Computed values

GaBaAsF in P4/nmm, #129 by DFT (r2SCAN) => Ba-5d N(E_F) per eV per Ba atom 0.13, Ga-4s N(E_F) per eV per Ga atom 0.12, Ga-4p N(E_F) per eV per Ga atom 0.22, As-4s N(E_F) per eV per As atom 0.041, As-4p N(E_F) per eV per As atom 0.11, F-2p N(E_F) per eV per F atom 0.007
Sn4In7Sr in P-1, #2 by DFT (r2SCAN) => Sr-4d N(E_F) per eV per Sr atom 0.28, In-5s N(E_F) per eV per In atom 0.10, In-5p N(E_F) per eV per In atom 0.25, Sn-5s N(E_F) per eV per Sn atom 0.067, Sn-5p N(E_F) per eV per Sn atom 0.31
ZrMnSi2 in Immm by DFT (r2SCAN) => Zr-4d N(E_F) per eV per Zr atom 0.41, Mn-3d N(E_F) per eV per Mn atom 0.68, Si-3p N(E_F) per eV per Si atom 0.11
CaPd2Bi in Fm-3m by DFT (r2SCAN) => Ca-3d N(E_F) per eV per Ca atom 0.24, Pd-4d N(E_F) per eV per Pd atom 0.28, Bi-6s N(E_F) per eV per Bi atom 0.042, Bi-6p N(E_F) per eV per Bi atom 0.61
Ga2AuAgCa in Imm2, #44 by DFT (r2SCAN) => Ca-3d N(E_F) per eV per Ca atom 0.51, Ag-4d N(E_F) per eV per Ag atom 0.077, Au-5d N(E_F) per eV per Au atom 0.096, Ga-4s N(E_F) per eV per Ga atom 0.060, Ga-4p N(E_F) per eV per Ga atom 0.55
Ag2Sc2Y in P4/mbm, #127 by DFT (r2SCAN) => Y-4d N(E_F) per eV per Y atom 1.36, Sc-3d N(E_F) per eV per Sc atom 1.29, Ag-4d N(E_F) per eV per Ag atom 0.052
LaIrZn2 in R3m by DFT (r2SCAN) => La-5d N(E_F) per eV per La atom 0.93, La-4f N(E_F) per eV per La atom 0.13, Ir-5d N(E_F) per eV per Ir atom 0.40, Zn-3d N(E_F) per eV per Zn atom 0.013
Ca3YS4 in Cmmm by DFT (r2SCAN) => Ca-3d N(E_F) per eV per Ca atom 0.24, Y-4d N(E_F) per eV per Y atom 0.81, S-3p N(E_F) per eV per S atom 0.032
ScHfPd4 in C2/m by DFT (r2SCAN) => Sc-3d N(E_F) per eV per Sc atom 0.73, Hf-5d N(E_F) per eV per Hf atom 0.91, Pd-4d N(E_F) per eV per Pd atom 0.18
Hg2Cl5 in C2/c, #15 by r2SCAN+rVV10 => Hg-5d N(E_F) per eV per Hg atom 0.027, Cl-3p N(E_F) per eV per Cl atom 0.14
GaIrTi6 in Pm-3, #200 by DFT (r2SCAN) => Ti-3d N(E_F) per eV per Ti atom 0.73, Ir-5d N(E_F) per eV per Ir atom 0.20, Ga-4s N(E_F) per eV per Ga atom 0.015, Ga-4p N(E_F) per eV per Ga atom 0.087
IrLa4PS2 in P2/m, #10 by r2SCAN+rVV10 => La-5d N(E_F) per eV per La atom 1.11, La-4f N(E_F) per eV per La atom 0.097, Ir-5d N(E_F) per eV per Ir atom 0.30, P-3p N(E_F) per eV per P atom 0.11, S-3p N(E_F) per eV per S atom 0.058